Calculated properties

DFT-PBEsol gives Rh$_2$ZnMg in P4/mmm, #123 an average DOS within approximately ±0.2 eV of the Fermi level of 0.767 states/eV per atom, a Fermi velocity averaged over the Fermi surface of 4.374 10⁵ m/s, a G$_{Hill}$ of 73.20 GPa, a Young's modulus E in the Hill approximation of 189.6 GPa, a C$_{11}$ of 218.7 GPa and a C$_{12}$ of 128.2 GPa.